Simulation summary

With hybrid DFT (HSE06), we obtain for an O dangling bond (backed by one Si) with added H near the interface of SiO2 on Si0.75Ge0.25(001) strained to Si (d_int = 5.4 Å (in a-SiO2, from interface #1)) (remark: one site in one model; a lower structure may be missing; this method missed its lab check) a binding energy (positive if bound) relative to interstitial H 5.4 Å into the amorphous SiO2 (Fermi level at the VBM of Si0.75Ge0.25) of 4.21 eV, a binding energy (positive if bound) relative to interstitial H 5.4 Å into the amorphous SiO2 (Fermi level at mid-gap of Si0.75Ge0.25) of 4.21 eV and a binding energy (positive if bound) relative to interstitial H 5.4 Å into the amorphous SiO2 (Fermi level at the CBM of Si0.75Ge0.25) of 3.45 eV.